DFT results

- HfSiAs (I4/mmm): r2SCAN elastic shear modulus 87 GPa, Young's modulus (Y) 213 GPa
- PbLa2TeO8 (P-1): r2SCAN elastic shear modulus 53 GPa, Young's modulus (Y) 141 GPa
- LiCuZnAl (F-43m): r2SCAN elastic shear modulus 57.4 GPa, Young's modulus (Y) 143 GPa
- CaScO2 (R-3m): r2SCAN elastic shear modulus 104 GPa, Young's modulus (Y) 255 GPa
- CsHf3ZrN5 (R3m): r2SCAN+rVV10 elastic shear modulus 100 GPa, Young's modulus (Y) 251 GPa
- InGaAsP (R3m): r2SCAN elastic shear modulus 39 GPa, Young's modulus (Y) 99 GPa
- Ba9Ge3N10 (P63/m): r2SCAN elastic shear modulus 21 GPa, Young's modulus (Y) 56 GPa
- TmRhGa (Pnma): r2SCAN elastic shear modulus 32 GPa, Young's modulus (Y) 88 GPa